DFT results

crystal & symmetry & method & result \\
\hline
KFeF3 & Cmmm & r²SCAN+U & electron mass (along c) 1.5 m_e; electron mass (along b) 1.8 m_e; electron mass (along a) 1.9 m_e \\
C14H22Cd2N6O12 & P-1 & r²SCAN+rVV10 & hole density of states mass 11 m_e; effective density of valence states at 300 K 9.6e+20 per cm³; distance to the next valence band 0.05 eV \\
Sr2Pt4Si2As & I-4m2 & r²SCAN & wavelength (dip in reflectance) 480 nm; reflectance (dip in reflectance) 37 % \\
Sc3Pd2Al9 & Immm & r²SCAN & plasma frequency 2.72 eV; rms Fermi velocity 3.29 ×10⁵ m/s; resistivity times mean free path 26.0 ×10⁻¹⁶ Ω m²; lowest plasma frequency 2.55 eV; highest plasma frequency 2.94 eV; resistivity times mean free path along best axis 18.7 ×10⁻¹⁶ Ω m² \\
LaFeGe2 & P-1 & r²SCAN & plasma frequency 1.97 eV; rms Fermi velocity 2.77 ×10⁵ m/s; resistivity times mean free path 38.2 ×10⁻¹⁶ Ω m²; lowest plasma frequency 1.54 eV; highest plasma frequency 2.20 eV; resistivity times mean free path along best axis 30.5 ×10⁻¹⁶ Ω m² \\
Bi4MnSe7 & C2/m & r²SCAN+rVV10 & elastic constant (C46) -0.2 GPa \\
V3Ru & Cmcm & r²SCAN & energy of formation -0.34 eV per atom \\
Nb5Cr4Fe & P4/mmm & r²SCAN & colour CIELAB (L*) 82; colour CIELAB (a*) -1; colour CIELAB (b*) 0.00; colour CIELAB (C*) 1 \\
AgZnAlF6 & P-31c & r²SCAN & bulk over shear modulus 3.28; longitudinal sound speed 4.39 km/s; transverse sound speed 2.04 km/s; mean sound speed 2.30 km/s; Debye temperature 291 K; minimum lattice thermal conductivity 0.85 W/(m K) \\
LuNbOs2 & P4/mmm & r²SCAN & colour CIELAB (L*) 80; colour CIELAB (a*) 0.00; colour CIELAB (b*) 0.00; colour CIELAB (C*) 0.00 \\
Y2Pt6Sn & C2/m & r²SCAN & interband ε2 (0.5 eV) 66; interband ε2 (0.75 eV) 37; interband ε2 (1 eV) 31; interband ε2 (1.25 eV) 32; interband ε2 (1.5 eV) 29; interband ε2 (2 eV) 23 \\
rutile PtO2 & - & r²SCAN & plasma frequency 1.84 eV; rms Fermi velocity 2.21 ×10⁵ m/s; resistivity times mean free path 36.6 ×10⁻¹⁶ Ω m²; lowest plasma frequency 1.79 eV; highest plasma frequency 1.87 eV; resistivity times mean free path along best axis 36.0 ×10⁻¹⁶ Ω m² \\
AuBi2As & R-3m & HSE06 & calculated band gap with spin-orbit coupling 0.00 eV \\
CoPt5Zn4 & P4/mmm & r²SCAN & volume 14.0 Å³ per atom \\
Rb3TmY2O6 & C2/m & r²SCAN & volume 16.8 Å³ per atom \\
BaTc(PO4)2 & C2/m & r²SCAN & energy of formation -2.52 eV per atom \\
ZrZnIn & P63/mmc & r²SCAN & permittivity at 633 nm (ε1) 4.6; permittivity at 633 nm (ε2) 18 \\
CaFeRuSi2 & I-4m2 & r²SCAN & reflectance (450 nm) 45 %; reflectance (550 nm) 46 %; reflectance (633 nm) 49 %; reflectance (650 nm) 49 % \\
La4Ge3S12 & R3c & r²SCAN & mean Bader basin volume (La) 21.1 Å³; mean Bader basin volume (Ge) 12.3 Å³; mean Bader basin volume (S) 27.5 Å³ \\
Gd4Co3Ga16 & P4/mmm & r²SCAN & mean Bader basin volume (Gd) 17.0 Å³; mean Bader basin volume (Co) 14.4 Å³; mean Bader basin volume (Ga) 17.9 Å³ \\
C8H10BaN2O7 & C2/c & r²SCAN+rVV10 & distance to the next valence band 0.00 eV \\
(NH4)2Pt(C2O4)2·2H2O & P21/c & r²SCAN+rVV10 & energy above hull 92 meV/atom; cohesive energy 4.45 eV/atom; density 2.79 g/cm³; formation energy with spin-orbit coupling -0.897 eV/atom \\
Cu2ZrTeSeS & C2/m & r²SCAN & energy of formation -0.84 eV per atom \\
BaCa5As4 & C2/m & r²SCAN+rVV10 & energy above hull 107 meV/atom; cohesive energy 3.85 eV/atom; density 3.45 g/cm³ \\